## Au2F15V2 [P-1]
r2SCAN+U results
mean atomic volume: 15.7 Å³/atom